Computed values

With PBEsol, we obtain for HfTaWSn (Cmcm) a net magnetization of 0.0 μB per atom.